Computed values

We ran PBEsol on neutral C at an interstitial site in Hf2RuAl3 (R-3m) (24-atom cell, from the pure elements) and found that its E_f is 1.19 eV.
When a neutral Sn monovacancy (site 1 of 2) in CdSnSe2 (P-1) (24-atom cell, from the pure elements) is calculated with LDA (remark: doubtful: it includes the strain energy of another functional's geometry), the E_f is 1.62 eV.
We ran PBEsol on a neutral Hf vacancy (site 5 of 5) in Hf12TiAl3 (P4/mmm) (32-atom cell, from the pure elements) and found that its E_f is 2.38 eV.
We ran PBEsol on a neutral Ir monovacancy (site 1 of 2) in Ti2MnIr2NiAl2 (P-4m2) (32-atom cell, from the pure elements) and found that its E_f is 3.20 eV.
We ran r2SCAN on a neutral As monovacancy (site 2 of 6) in ordered GaP0.25As0.75 (P3m1) (48-atom cell, from the pure elements) (remark: doubtful) and found that its E_f is 3.76 eV.
When neutral O at an interstitial site in Zr3SSe5 (P3m1) (36-atom cell, from the pure elements) is calculated with LDA (remark: doubtful: it includes the strain energy of another functional's geometry), the E_f is -2.33 eV.
When a neutral O monovacancy (site 4 of 4) in KLuW2O8 (C2/c) (24-atom cell, from the pure elements) is calculated with PBEsol, the E_f is 5.68 eV.
We ran PET-OMat-S (machine-learned potential) on a neutral La vacancy (next to 6 Te) in La3Te2S (P-3m1) (24-atom cell, from the pure elements) and found that its E_f is 1.41 eV.
We ran HSE06 on a neutral N self-interstitial in ZrTi5N6 (P4/mmm) (48-atom cell, from the pure elements) (remark: doubtful: it includes the strain energy of another functional's geometry) and found that its E_f is 3.10 eV.
We ran PBEsol on a neutral Ag monovacancy in SrAgIn2 (Cmcm) (32-atom cell, from the pure elements) and found that its E_f is 1.02 eV.
We ran r2SCAN on a neutral Ni monovacancy in Ni2SnSb (P-6m2) (32-atom cell, from the pure elements) and found that its E_f is 0.90 eV.
We ran MACE-MPA-0 (machine-learned potential) on a neutral Sr self-interstitial in SrRuAlO6 (P312) (27-atom cell, from the pure elements) and found that its E_f is -4.74 eV.
When a neutral Sb monovacancy (3-fold site) in Sb4Se3 (R-3m) (28-atom cell, Sb-rich) is calculated with PET-OMat-S+D3(BJ) (machine-learned potential), the E_f is 1.37 eV.
We ran PET-OMat-S (machine-learned potential) on a neutral Co vacancy in YCo2P2 (P-3m1) (30-atom cell, from the pure elements) and found that its E_f is 1.74 eV.
We ran vdW-DF2 on neutral Ne at an interstitial site in Sn3Te4 (R-3m) (28-atom cell, Sn-rich) and found that its E_f is 0.44 eV.
We ran MACE-MPA-0 (machine-learned potential) on a neutral W interstitial in YWN3 (Cmcm) (30-atom cell, from the pure elements) and found that its E_f is 2.40 eV.